{"formula": "oxygen vacancy with 2 adjacent Hf replaced by 2 La near the interface between amorphous HfO₂ and amorphous SiO₂", "case": "5.5 Å into the amorphous HfO2 from interface 1", "xc": "HISS", "remark": "one site in one model; includes a wider rearrangement of the stack; the same calculation in HSE06 missed its lab check", "0/-1 trap level above the valence band edge of amorphous HfO₂ [eV]": 5.25}